Computed values

| Crystal | Case | Method | Remark | Result |
|---|---|---|---|---|
| V_O near the interface of orthorhombic HfO₂ with its (100) face on amorphous SiO₂ | 1.8 Å into the orthorhombic HfO2 from interface 1, total charge 0, reaction: the O vacancy + H2 → 2 H on its cations | r2SCAN | one path at one site in one model; an end point may not be fully relaxed; more than one step, with one saddle converged; not checked against measurements | energy at the top of the minimum-energy path relative to the unreacted neutral site and isolated H₂ 0.43 eV |
| a regular Si-O bond near the interface of HfO2/nitrided SiO2 on Si(001) | 1.4 Å into the amorphous SiO2 from interface 2, the first interface of SiO2 with HfO2, total charge 0, reaction: Si-O + H2 → Si-H + H-O | HISS | one path at one site in one model; an end point may not be fully relaxed; not checked against measurements | energy at the top of the minimum-energy path relative to the unreacted neutral site and isolated H₂ 2.33 eV; energy change from the isolated neutral site and gaseous H₂ to the final state 1.73 eV |